Computed values

4H-SiC, sulfur-on-silicon substitution, 4H polytype, charge -1, spin 1/2, on the quasi-cubic site of Si, about Cs symmetry, nucleus: S with 3 C at 1.87 to 1.92 Å, part of the defect, 1.91 Å from the atom with the most spin; PBEsol on HSE06 geometries; ³³S quadrupolar coupling constant C$_Q$ 43.4 MHz; Voronoi atomic spin population ρ 0.148 electrons
gas-phase ion-pair formation e⁻ + PdCp(OH) → PdCp⁺ + OH⁻ + e⁻; CCSD(T)//ωB97X-D3(BJ) (remark: not checked against measurements; a ground state's spin is unsure); reaction threshold energy from thermochemistry at 0 K 7.94 eV
originally adsorbate-free Si(100) with buckled dimer rows in p(2×2) order, with 10.2 S nm⁻² added by adsorption, removal of one surface atom as SiS(g), 1.18 nm² supercell; rev-vdW-DF2//r2SCAN+rVV10 (remark: not checked against measurements; a rebuilt layer, which a real surface needn't reach; an upper bound); energy required for removal at the least strongly held site found, any ligands being taken from the surface 3.50 eV
p(2×2) asymmetric-dimer reconstruction of clean Ge(100), Ru atom (bonded to 7 C, and to 3 Ge of the surface) of intact adsorbed Ru(EtCp)2, adsorbed at a surface density of 0.78 × 10¹⁴ per cm²; PBEsol ΔSCF on r2SCAN+rVV10 geometries (remark: not checked against measurements; partly dissociated, with a bond stretched by over 18%; less sure for a transition metal in a compound); core-level Ru 3d5/2 binding-energy shift (relative to Ru bonded to 10 C in gaseous Ru(EtCp)2) -0.41 eV
Mn substitution for Si at the (101) TB in MnP-type NiSi, one segregated atom for every 1.01 nm² of boundary; r²SCAN (remark: not checked against measurements); minimum segregation energy over all sites, relative to a substitutional site in bulk NiSi (negative if bound) -0.38 eV
B4 ZnO, copper–lithium defect pair (Cu$_{\mathrm{Zn}}$–Li$_{\mathrm{i}}$), charge +1, spin 1/2, about C1 symmetry, nucleus: O with 4 Zn at 1.96 to 1.98 Å, 4.87 Å from the atom with the most spin; r2SCAN on HSE06 geometries; quadrupolar coupling constant χ of oxygen-17 -0.46 MHz; Voronoi atomic spin population ρ 0.007 electrons
isolated Ru adatom on Ni(111) under 1.5% biaxial tensile strain; r2SCAN+rVV10 (remark: this method missed its lab check on metal adatoms); adatom adsorption energy, E$_{ads}$ = E(slab+atom) − E(slab) − E(atom) -4.659 eV
amorphous multicomponent oxide with In, Ga and Zn cations in a mole ratio of 3:2:1, Ga atom (bonded to 4 O; 3.39 Å from the defect) at an O vacancy holding one H (charge -1; as H on metal; the missing O was bonded to 2 In and 1 Ga; nearest metals In at 1.9 Å, In at 2.1 Å, Ga at 2.4 Å, Ga at 3.3 Å and Ga at 3.4 Å); r²SCAN (remark: such values missed their lab check; a learned potential made the glass; it may ionize in a larger cell; metals trap two of the electrons, and in HSE06 such forms are almost never as stable as charge +1); ⁷¹Ga quadrupole coupling C_Q (eQV_zz/h) 23.7 MHz; quadrupolar asymmetry parameter η$_Q$ 0.61